Simulation summary

We ran r²SCAN on cubic PaCo4In in F-43m and found that its E_f is -0.08 eV atom⁻¹.
When hexagonal SrAl3 in P6_3/mmc is calculated with r²SCAN, the E_f is -0.23 eV atom⁻¹.
When orthorhombic KSnCl3 in P2_12_12_1 is calculated with r²SCAN+rVV10, the E_f is -1.66 eV atom⁻¹.
We ran r²SCAN on orthorhombic Ni2GeSb in Pmmn and found that its E_f is -0.23 eV atom⁻¹.
We ran r²SCAN on hexagonal Hf3Sn2B3 in P-6m2 and found that its E_f is -0.70 eV atom⁻¹.
When tetragonal NbSiP in P4/nmm is calculated with r²SCAN, the E_f is -0.72 eV atom⁻¹.
When GeSi9 in R3m is calculated with HSE06+D3, the E_f is 0.01 eV atom⁻¹.
We ran r²SCAN on triclinic FeGeSi30 in P1 and found that its E_f is 0.08 eV atom⁻¹.